Compound; Space group; Case; Method; Remark; Result
trigonal Hg4 Mg1 S8 Zn3; P3m1; -; r²SCAN; -; direction-averaged hole mass mh (harmonic mean) 0.337 m0
monoclinic Br4 I2 K2 Ti1; C2/m; 6 GPa; r²SCAN; -; direction-averaged hole mass mh (harmonic mean) 0.704 m0
BaSrCa2Se8; P422; on the lattice of BaSrCa2Te8; HLE17; -; direction-averaged hole mass mh (harmonic mean) 0.703 m0
orthorhombic Mg1 Pb3 Se2 Te2; Cmmm; -; BEEF-vdW; -; "direction-averaged hole mass mh (harmonic mean) 0.149 m0; median optical transition energy 2.592 eV"
rhombohedral As1 K1 Li1 Tl1; R3m; -; PBEsol; -; direction-averaged hole mass mh (harmonic mean) 0.465 m0
rhombohedral Pb1 S3 Se2 Zn4; R3m; -; vdW-DF-cx; -; direction-averaged hole mass mh (harmonic mean) 0.502 m0
C14H8S2; P21/c; at 8 GPa; SCC-DFTB+LJ (tight binding); -; direction-averaged hole mass mh (harmonic mean) 2.456 m0
C4H10Cl2N10Zn; C2/c; -; rVV10; doubtful; direction-averaged hole mass mh (harmonic mean) 6.673 m0
rhombohedral Be1 Cd6 S7; R3m; -; PBEsol; -; direction-averaged hole mass mh (harmonic mean) 0.404 m0
rhombohedral Hg2 Pb1 Te4 Zn1; R3m; -; PBEsol; doubtful: the gap is so narrow that the bands may be inverted; direction-averaged hole mass mh (harmonic mean) 0.155 m0
trigonal Cd3 Mg1 S1 Se3; P3m1; -1.5% (0001) biaxial strain; PBEsol; -; "direction-averaged hole mass mh (harmonic mean) 0.280 m0; energy difference ΔE with respect to the unstrained lattice 3.474 meV/atom; mean biaxial stress (tension positive) -1.303 GPa"
orthorhombic N1 O1 Sb1; I2_12_12_1; uniaxial strain ∥ [001]: -4.5%, transverse dimensions constant; r²SCAN; -; "direction-averaged hole mass mh (harmonic mean) 2.638 m0; energy difference ΔE with respect to the unstrained lattice 3.562 meV/atom; applied uniaxial stress (σ > 0 for tension) -1.260 GPa"
rhombohedral Cd5 Mg2 S6 Se1; R3m; -; r²SCAN; -; direction-averaged hole mass mh (harmonic mean) 0.526 m0
orthorhombic SrS3 (strontium trisulfide); Aea2; +2.4% biaxial strain in (001), no Poisson relaxation; vdW-DF3-opt1; -; direction-averaged hole mass mh (harmonic mean) 0.773 m0
tetragonal Cd1 Pb1 S4 Tl2; I-42m; -; PBEsol; -; direction-averaged hole mass mh (harmonic mean) 0.564 m0
rhombohedral Ba2 O6 Tl1 V1; R-3; -; r²SCAN; doubtful; direction-averaged hole mass mh (harmonic mean) 0.786 m0